According to HSEsol, Ca$_{3}$HgO$_{2}$(O$_{2}$)$_{2}$ [C2, monoclinic] has a volume of 14.3 Å³/atom.
At the HSE06 level, Ba$_{7}$Sr$_{6}$Hg(O$_{2}$)$_{14}$ [P$\bar{1}$, triclinic] shows a calculated band gap of 3.31 eV.